Calculations on a Ga atom (bonded to 4 O; 3.92 Å from the defect) at an O vacancy (charge 0; the missing O was bonded to 2 Ga and 1 Zn; nearest metals Ga at 1.5 Å, Ga at 1.6 Å, Zn at 2.4 Å, Zn at 3.1 Å and Ga at 3.2 Å) in non-crystalline Ga-Zn oxide of metal composition Ga:Zn = 2:1 with r2SCAN (remark: not checked against measurements; a learned potential made the glass; with the core hole its sign may differ) yield an initial-state Ga 1s core-level shift (CLS) from the mean Ga binding energy in the defect-free film of -0.30 eV and a ΔEB(Ga 1s, initial state) with respect to the same site in the defect-free cell of -0.13 eV.
Calculations on a Ga atom (bonded to 5 O; to 4 O without the defect; 3.49 Å from the defect) at interstitial H (charge +1; as a hydroxyl; nearest metals Ga at 2.3 Å, Ga at 2.5 Å, In at 2.8 Å, Ga at 2.8 Å and In at 3.3 Å) in non-crystalline In-Ga oxide of metal composition In:Ga = 1:5 with r2SCAN (remark: not checked against measurements; a learned potential made the glass; includes a lasting rearrangement of the glass; without the cell's charged background, about 0.2 eV higher per unit of positive charge; with the core hole its sign may differ) yield an initial-state Ga 1s core-level shift (CLS) from the mean Ga binding energy in the defect-free film of -0.01 eV and a ΔEB(Ga 1s, initial state) with respect to the same site in the defect-free cell of -0.27 eV.